## thermal ALD of CoSi2 on Co/Si-terminated CoSi2(110) from CoCp(CO)2, then SiH4, then H2, doses: 10 Pa for 2 s then 100 Pa for 10 s then 100 Pa for 10 s, with 5 s purges
a mean-field microkinetic model on optB88-vdW//rev-vdW-DF2 (worse than guessing on published processes) results
remark: this model missed its lab check; the precursor already loosens a ligand as it lands; the model has no sink for the precursor's carbon, so any that stays limits growth; no growth of CoSi2; that may be false, as this functional puts deposition too far uphill
net areal density of Co atoms added per cycle at 100 °C: 0.00 atoms/nm²
net areal density of Si atoms added per cycle at 100 °C: 0.00 atoms/nm²